DFT results

Task: estimate the r2SCAN meta-GGA result for orthorhombic GaCuIrCa2 [Imm2, No. 44].
Answer: abs(C_Q) for Cu 45.1 MHz, highest NQR transition frequency for Cu 23.7 MHz, main component V_zz of the EFG tensor at Ga 10.7 ×10²¹ V/m², Ga-site field-gradient asymmetry parameter 0.52, abs(C_Q) for Ga 44.3 MHz and highest NQR transition frequency for Ga 23.1 MHz